First-principles data

Al diffusion along the (10-13)[1-210] symmetric tilt grain boundary in hcp Ru by DFT-r2SCAN (remark: this method missed its lab check) => migration barrier of the pair of substitutional Al and a vacancy on Ru sites (along [1-210]) 1.16 eV, migration barrier of the pair of substitutional Al and a vacancy on Ru sites (along [30-3-2]) 2.80 eV